Simulation summary

[r²SCAN+rVV10] Ir(111)/BaO-terminated cubic perovskite-type BaTiO3(001): interfacial distance = 3.34 Å
[r²SCAN+rVV10] Sr2CaAuN in #123: Vzz(Au) = 7.59 ×10²¹ V/m², η of the EFG at Au = 0.00, abs(CQ) for Au = 100 MHz, frequency of the uppermost Au NQR line = 50.2 MHz